ordered Ge₀.₃₇₅Si₀.₆₂₅ [Amm2, orthorhombic], +1% biaxial strain in the (100) plane by GGA-PBEsol (remark: doubtful: the gap is so narrow that the bands may be inverted) -> directionally averaged hole effective mass (harmonic mean) 0.150 m_e